[r2SCAN meta-GGA] RuCa2O4 [P21/c]: G = 44 GPa, Young's modulus E = 119 GPa
[the study of a defect (r2SCAN, against HSE06's band edges, with one trapped carrier's self-interaction removed)] ordered CdSn0.5Si0.5P2 [I-4], Na_Cd: dopant E_form (mid-gap Fermi level) = 0.84 eV
[r2SCANh] chalcopyrite BeGeAs2: atomic volume = 20 Å³ per atom
[r2SCANh] NbCuO3F [P-1]: calculated min. direct gap = 3.43 eV, D_calc = 4.98 g/cm3, signed distance to the hull of all other phases (positive above) = 4 meV atom⁻¹
[r2SCAN meta-GGA] TiNd3Sb5 [P63/mcm] (remark: 4f levels left out): calculated bandgap energy = 0.0 eV
[r2SCAN meta-GGA] Ra3GeO5 [I4/mcm] (remark: or more): effective hole mass m_h* along the direction of largest mass = 50 m0
[r2SCAN meta-GGA] CaCu3Ru4O12 [Im-3], neutral O vacancy: change in net spin moment caused by a single vacancy = 0.01 μ_B
[r2SCAN meta-GGA] TaCuRb2S4 [Fddd]: D_calc = 3.95 g/cm3, signed distance to the hull of all other phases (positive above) = -13 meV atom⁻¹, atomisation energy per atom = 4.41 eV/atom
[HSE06 hybrid DFT] ordered Mg0.5Cd0.5Se [P-4m2]: calculated bandgap energy = 2.5 eV
[RPBE] La3Sn [Pm-3m], compare: elements: DFT-RPBE band gap energy E_g = 0.00 eV
[r2SCAN meta-GGA] RuTeSe [P213]: magnetization M = 0.0 μB per atom
[r2SCAN, against HSE06's band edges] CuBC4N4 [P-43m], Ge_N: energy of the defect's acceptor level (E_VBM = 0) = 2.61 eV, min(E_T − E_V, E_C − E_T) for the deepest defect level = 2.22 eV, defect emission peak energy = 2.48 eV, classical energy barrier to non-radiative capture at the defect = 11.61 eV
[r2SCAN meta-GGA] MoYN2 [P63/mmc], spin-restricted: ΔH_f = -1.0 eV/atom
[DFT (PBEsol)] BaCu2O2 [I41/amd], (110) surface: surface energy per unit area = 0.7 J/m2
[r2SCAN meta-GGA] NbTiBiO6 [Pna21]: G = 78 GPa, Young's modulus E = 197 GPa
[r2SCAN+rVV10, with faces that a learned potential relaxed and DFT didn't] ZnAg3F6 [P21/c]: formation energy of a 5 nm nanoparticle from MLIP-relaxed slabs (no DFT relaxation) = -1.595 eV/atom
[HSE06 hybrid DFT] BaCa2C2O6F2 [Cmcm]: calculated min. direct gap = 6.85 eV
[r2SCAN meta-GGA] ZnLi2F4(40-1) surface [C2/m]: surface energy per unit area = 0.4 J/m2
[r2SCAN+rVV10] LiGeSbSe3 [P1]: calculated bandgap energy = 0.5 eV
[HSE06 hybrid DFT] beta-Zr2N2S: ΔH_f = -1.9 eV/atom
[r2SCAN+U] ErMoF6 [P312]: D_calc = 5.25 g/cm3, signed distance to the hull of all other phases (positive above) = 61 meV atom⁻¹
[r2SCAN+rVV10] InSc3S6 [R3]: D_calc = 3.45 g/cm3, signed distance to the hull of all other phases (positive above) = 40 meV atom⁻¹, atomisation energy per atom = 5.17 eV/atom
[r2SCAN meta-GGA] TlSbTe2(10-17) surface [R-3m]: surface energy per unit area = 0.2 J/m2
[r2SCAN meta-GGA] RhNiSr3O6 [R-3c]: atomic volume = 13 Å³ per atom